NH4TiOF3 [Pma2] | r2SCAN+rVV10 | crystal density 2.61 g/cm3 | energy relative to the most stable decomposition products 44 meV/atom | cohesive energy (E$_{coh}$) 4.47 eV per atom
orthorhombic Ba$_2$BeP$_2$ [Ibam, #72] | r2SCAN | crystal density 4.27 g/cm3 | energy relative to the most stable decomposition products -13 meV/atom | cohesive energy (E$_{coh}$) 3.99 eV per atom
orthorhombic YBO$_3$ [P2$_1$2$_1$2$_1$, #19] | r2SCAN | crystal density 4.81 g/cm3 | energy relative to the most stable decomposition products 89 meV/atom | cohesive energy (E$_{coh}$) 7.06 eV per atom
BaLaMoO4 [I4mm] | r2SCAN | crystal density 6.81 g/cm3 | energy relative to the most stable decomposition products 125 meV/atom | cohesive energy (E$_{coh}$) 6.09 eV per atom
Na2FeScO4 [P2/m] | r2SCAN+U | crystal density 3.93 g/cm3 | energy relative to the most stable decomposition products 12 meV/atom
LaTiSbO [P4/nmm] | r2SCAN+rVV10 | crystal density 6.22 g/cm3 | energy relative to the most stable decomposition products 116 meV/atom | cohesive energy (E$_{coh}$) 5.78 eV per atom | DOS at E$_F$ 0.21 per eV per atom
orthorhombic CaFe$_2$O$_4$ [C222$_1$, #20] | PBE | crystal density 3.27 g/cm3 | energy relative to the most stable decomposition products 22 meV/atom | cohesive energy (E$_{coh}$) 5.26 eV per atom; vs lab value: CaFe2O4 (Pnma): density = 4.68 g/cm³
trigonal MgCd(CO$_3$)$_2$ [P$\bar{3}$1c, #163] | r2SCAN | crystal density 4.10 g/cm3 | energy relative to the most stable decomposition products 15 meV/atom | cohesive energy (E$_{coh}$) 5.36 eV per atom
ZrPdGe [Pnma] | r2SCAN | crystal density 8.73 g/cm3 | energy relative to the most stable decomposition products -150 meV/atom | cohesive energy (E$_{coh}$) 5.51 eV per atom | DOS at E$_F$ 0.06 per eV per atom
cubic Pb$_2$AlTaO$_6$ [Fm$\bar{3}$m, #225] | r2SCAN | crystal density 9.88 g/cm3 | energy relative to the most stable decomposition products 45 meV/atom | cohesive energy (E$_{coh}$) 5.85 eV per atom
Ca2NiO4 [I4/mmm] | r2SCAN | crystal density 4.27 g/cm3 | energy relative to the most stable decomposition products 66 meV/atom | cohesive energy (E$_{coh}$) 5.12 eV per atom | DOS at E$_F$ 0.49 per eV per atom
orthorhombic NaCr$_2$F$_6$ [Cccm, #66] | r2SCAN+U | crystal density 3.07 g/cm3
BaAgSn3 [I4mm] | r2SCAN | crystal density 6.88 g/cm3 | energy relative to the most stable decomposition products -18 meV/atom | cohesive energy (E$_{coh}$) 3.38 eV per atom | DOS at E$_F$ 0.24 per eV per atom
hexagonal V$_2$GaN [P6$_3$/mmc, #194], ISPIN = 1 | r2SCAN | crystal density 6.69 g/cm3 | cohesive energy (E$_{coh}$) 5.10 eV per atom | DOS at E$_F$ 0.756 per eV per atom
monoclinic Ni$_3$Al$_2$O$_8$ [C2/m, #12] | r2SCAN+U | crystal density 4.60 g/cm3 | DOS at E$_F$ 0.317 per eV per atom
hexagonal MoNiP [P$\bar{6}$2m, #189] | PBE | crystal density 8.31 g/cm3 | energy relative to the most stable decomposition products -44 meV/atom | cohesive energy (E$_{coh}$) 5.42 eV per atom | DOS at E$_F$ 0.84 per eV per atom; vs lab value: density = 8.26 g/cm³ (ordered Fe2P (C22) type, measured density)